DFT results

| formula | space group | case | functional | remark | static ε_r | experiment |
|---|---|---|---|---|---|---|
| Al3YN4 | Cm, No. 8 | using the InAl3N4 cell parameters | PBEsol | - | 10.2 | - |
| ordered Na0.25Li0.75H | Pmmm, No. 47 | - | PBE | doubtful | 38.2 | - |
| ordered ScIn0.5Ga0.5O3 | R3, No. 146 | under uniaxial strain of +3% in the [1-100] direction | PBEsol | - | 18.4 | - |
| stishovite (SiO2) | - | - | PBEsol | - | 10.6 | SiO2 (amorphous, fused silica): static permittivity = 4 (DC) |
| LiH2N | I-4, No. 82 | - | PBE+D3(BJ) | - | 6.2 | - |
| 2H-SiC | P63mc | +2% biaxial strain in the (0001) plane, other dimensions held | PBEsol | - | 10.9 | unstrained SiC (phase not stated, 6-layer polytype): static permittivity = 9.7 (given for both 3C and 6H polytypes) |
| Mg2GeO4 | Fd-3m, No. 227 | +2% isotropic strain within the (110) plane | PBEsol | - | 8.9 | - |
| spinel Al2CdO4 | - | under uniaxial strain of +1.6% in the [001] direction | PBEsol | - | 9.5 | - |
| Al4PAsSb2 | I-4 | - | LDA | doubtful | 12.4 | - |
| rocksalt MgS | Fm-3m, No. 225 | ε_biax = +3% in the (001) plane, all other strains zero | PBE | - | 23.1 | unstrained MgS (rock salt, Fm-3m): static permittivity = 11 |
| Cu3TeS3Cl | R3m, No. 160 | +1% isotropic strain within the (11-20) plane | PBE | doubtful | 13.6 | - |
| 8H-ZnS | P63mc | - | PBEsol | - | 9.0 | ZnS (phase not stated): static permittivity = 8.7 (polycrystal, static (0 Hz)) |
| TiCl4 | P2/c, No. 13 | - | PBE+D3(BJ) | - | 7.1 | - |
| ordered MgSn0.5Si0.5O3 | R3, No. 146 | under uniaxial strain of +1.2% in the [0001] direction | PBE | - | 11.3 | - |
| zinc-blende CdTe | F-43m | on the lattice of HgTe | PBEsol | doubtful | 12.7 | unstrained CdTe (zincblende, F-43m): static permittivity = 10.2 (300 K) |
| RbKCl2 | P4/mmm | +1.5% uniaxial strain along [100], other dimensions held | PBE | - | 6.5 | - |